DFT results

At the DD-RSH-CAM level, a chlorine dopant on an arsenic site (Cl_As) in cubic GaAs shows a closest chlorine–gallium distance, charge state +2 of 2.55 angstrom, a displacement of Cl from the lattice site in charge state +2 of 0.15 angstrom, a closest chlorine–gallium distance, charge state 0 of 2.42 angstrom and a displacement of Cl from the lattice site in charge state 0 of 0.88 angstrom. At the DD-RSH-CAM level, a chlorine dopant on an oxygen site (Cl_O) in alpha-Ga₂O₃ shows a closest chlorine–gallium distance, charge state +1 of 2.22 angstrom and a displacement of Cl from the lattice site in charge state +1 of 0.16 angstrom.